r2SCAN+rVV10 run on Ir(001)–MgO(001) interface finished: spacing = 2.42 Å
r2SCAN meta-GGA run on HfNi2Si2 on AlP(001) finished: interface energy = 1.05 J/m²
r2SCAN with HSE06's opening run on amorphous SiO₂/predominantly crystalline HfO₂ with an oxide layer of 50% lanthanum and 50% thorium (remark: a learned potential made the glass) finished: theoretical slab gap = 5.035 eV
HSE06 + SOC run on junction between GaAs₀.₄₃₇₅P₀.₅₆₂₅ and In₀.₁₂₅Al₀.₈₇₅As₀.₁₂₅P₀.₈₇₅, coherently strained to (001)-oriented GaAs₀.₄₃₇₅P₀.₅₆₂₅ finished: electron barrier from the first layer into the second = -0.524 eV, hole barrier from the first layer into the second = 0.645 eV, theoretical first layer's gap = 2.023 eV, theoretical second layer's gap = 2.143 eV